DFT results

ordered CaS0.25Se0.75 (P4/mmm, #123) by DFT (r2SCAN) -> elastic modulus C33 121.1 GPa, elastic modulus C44 30.85 GPa, ν (Hill average) 0.217, vL (polycrystal) 5.457 km/s, speed of sound (shear waves, polycrystal) 3.280 km/s, Debye temperature (elastic) 366.9 K
TiAl3-type TaPd3 by BEEF-vdW -> (ρλ)_ab 13.38 10⁻¹⁶ Ω m², bulk resistivity × MFP, c direction 19.14 10⁻¹⁶ Ω m²
Zn2Hg2SSeTe2 (Cmm2, #35) by PET-OMAD-S (machine-learned potential) -> bulk modulus B0 51 GPa
BeAg2SiTe4 (I-4, #82) by PET-OMat-S (machine-learned potential) -> volume per atom 28.6 Å³ per atom
SnGeHfO6 (P312, #149) by DFT-PBEsol -> elastic modulus C13 137.5 GPa, elastic modulus C33 254.7 GPa, elastic modulus C44 113.4 GPa, ν (Hill average) 0.284, vL (polycrystal) 6.582 km/s, speed of sound (shear waves, polycrystal) 3.612 km/s
RbKS5 (Cm, #8) by DFT (r2SCAN) -> low-frequency dielectric constant 5.5
WPdPt (Cmcm, #63), +3.6% isotropic strain within the (100) plane by WC -> N(E) within ~0.2 eV of EF 0.652 states/eV per atom
YIn (Pm-3m, #221), using the YAg cell parameters by r²SCAN+D3(BJ) -> N(E) within ~0.2 eV of EF 0.347 states/eV per atom, avg. Fermi velocity vF 4.053 10⁵ m/s, ħω_p (directional average) 3.162 eV, orientationally averaged ρλ figure of merit 31.95 10⁻¹⁶ Ω m²
CaLaNi2Si4 (Amm2, #38), pressurized to 4 GPa by DFT-PBEsol -> N(E) within ~0.2 eV of EF 0.413 states/eV per atom
nickel metasilicate (NiSiO3) (R-3, #148), using the NiGeO3 cell parameters by HSEsol -> min. optical phonon freq. at Γ (imag. as negative) 171.3 cm-1
Rh2O3(II)-type gallium oxide by MACE-MPA-0 (machine-learned potential) -> min. optical phonon freq. at Γ (imag. as negative) 130.5 cm-1
Y2RuSi (Amm2, #38) by DFT-PBEsol (remark: without LO-TO splitting) -> highest optical phonon frequency at Γ 344 cm-1
BaPdTe2 (I-4m2, #119) by DFT-PBEsol -> volume per atom 29.8 Å³ per atom
LuCu4In (F-43m, #216), +2.4% isotropic strain within the (001) plane by DFT (r2SCAN) -> min. optical phonon freq. at Γ (imag. as negative) 105.4 cm-1
NaCa2InCl6 (R3) by DFT (r2SCAN) -> min. optical phonon freq. at Γ (imag. as negative) 45.53 cm-1, orientationally averaged electronic relative permittivity εr,∞ 2.948, static refractive index n(0) averaged over directions 1.717, Δn (ne − no) -0.024
VGe2I6 (C2/m, #12) by rVV10 -> bulk modulus B0 21 GPa